Calculated properties

HSE06 hybrid DFT predicts that LaPt3B (space group Pm) has a DOS within ~0.4 eV of E_F of 0.125 states/eV per atom.
DFT (PBEsol) predicts that a nickel-for-platinum substitution (site 2 of 3) in Pt5Zn (space group P4/mmm) (substitution level 1/20) has a DOS within ~0.4 eV of E_F of 1.103 states/eV per atom.
HSE06 hybrid DFT gives Sb substituting for As (4-fold site) in BaCo6As4 (space group I4/mmm) (1 in 16) a DOS within ~0.4 eV of E_F of 0.355 states/eV per atom.
DFT-LDA gives a neutral silver antisite on the indium site (site 1 of 2) in AgIn (space group P6/mmm) (calculated in a cell of 36 atoms) a DOS within ~0.4 eV of E_F of 0.349 states/eV per atom.
DFT (PBEsol) predicts that Ca4Ag3Bi (space group R-3m) has a DOS within ~0.4 eV of E_F of 0.530 states/eV per atom, a polycrystalline shear modulus in the Voigt-Reuss-Hill approximation of 18.40 GPa, a VRH Young's modulus of 47.95 GPa, a C11 of 73.92 GPa, a C12 of 30.15 GPa and a C13 of 26.51 GPa.
OFR2 gives a neutral Au interstitial in Sr2AuAl7 (space group P4mm) (40-atom cell) a DOS within ~0.4 eV of E_F of 0.312 states/eV per atom.
DFT (PBEsol) predicts that a gallium-for-silicon substitution in MnFeSi2 (space group Fm-3m) (substitution level 1/16) has a DOS within ~0.4 eV of E_F of 0.787 states/eV per atom.
mBEEF gives a neutral vacant nitrogen site (site 3 of 4) in Al3N2As (space group P3m1) (calculated in a cell of 36 atoms) a DOS within ~0.4 eV of E_F of 0.167 states/eV per atom.
r2SCAN-L predicts that a neutral vacant carbon site in Si3C (space group P-3m1) (calculated in a cell of 32 atoms) has a DOS within ~0.4 eV of E_F of 0.165 states/eV per atom.
HSEsol predicts that Ba2Mg3Si4 (space group P-1) has a DOS within ~0.4 eV of E_F of 0.211 states/eV per atom.
DFT (PBEsol) gives Mo2CuAl3 (space group P6_3/mmc) a DOS within ~0.4 eV of E_F of 0.476 states/eV per atom.
BLYP predicts that a molybdenum-for-palladium substitution (site 1 of 2) in D022 TaPd3 (space group I4/mmm) (substitution level 1/27) has a DOS within ~0.4 eV of E_F of 0.497 states/eV per atom.
HISS gives Ag6Ni2RhAu3 (space group Cmmm) a DOS within ~0.4 eV of E_F of 0.329 states/eV per atom and an energy of mixing ΔE_mix (reference states: Ag2NiAu and Ag2RhAu, both in space group P4/mmm) of 38.73 meV per atom.
DFT-LDA gives TiNbRh6In4 (space group I4/mmm) a DOS within ~0.4 eV of E_F of 0.760 states/eV per atom.
r2SCAN meta-GGA predicts that a neutral vacant palladium site (site 1 of 5) in MgTiPd14 (space group P4/mmm) (calculated in a cell of 32 atoms) has a DOS within ~0.4 eV of E_F of 1.015 states/eV per atom.
r2SCAN meta-GGA gives NbB4 (space group C2/m) a DOS within ~0.4 eV of E_F of 0.285 states/eV per atom, a polycrystalline shear modulus in the Voigt-Reuss-Hill approximation of 197.4 GPa, a VRH Young's modulus of 468.6 GPa, a Poisson's ratio (Hill) of 0.187, a polycrystalline longitudinal sound velocity of 10.17 km/s and a transverse wave speed c_T in a polycrystalline solid of 6.309 km/s.
DFT (PBEsol) gives a lead-for-indium substitution in Ta4InC3 (space group P6_3/mmc) (25% Pb-doped) a DOS within ~0.4 eV of E_F of 0.295 states/eV per atom.
DFT (PBEsol) predicts that ordered Ta0.75Nb0.25Co2 (space group P-4m2) has a DOS within ~0.4 eV of E_F of 1.430 states/eV per atom, a degree of spin polarisation around E_F of -7.03 % and a maximum site-projected spin moment of 0.233 μ_B.
DFT-LDA gives a hafnium-for-yttrium substitution in Y2Fe3Al (space group R-3m) (substitution level 1/8) a DOS within ~0.4 eV of E_F of 1.016 states/eV per atom, a degree of spin polarisation around E_F of -12.47 %, a net spin magnetic moment per cell of 13.49 μ_B and a maximum site-projected spin moment of 1.396 μ_B.
r2SCAN+D3(BJ)-ATM+SOC gives Y8GeSe3S3 (space group R-3m) a DOS within ~0.4 eV of E_F of 0.405 states/eV per atom.
SOGGA predicts that Y9AgPd5Cu3 (space group Cm) (dopants far apart) has a DOS within ~0.4 eV of E_F of 0.705 states/eV per atom.
v2-sregTM predicts that a neutral vacant mercury site in Ag2HgGeS2Te2 (space group Fmm2) (calculated in a cell of 32 atoms) has a DOS within ~0.4 eV of E_F of 0.316 states/eV per atom.
r2SCAN meta-GGA gives Ga substituting for Mo (site 1 of 2) in MoN (space group P63/mmc) (1 in 16) a DOS within ~0.4 eV of E_F of 0.368 states/eV per atom.
HSE06 hybrid DFT gives Ga6Al2N5As3 (space group P1) a DOS within ~0.4 eV of E_F of 0.027 states/eV per atom.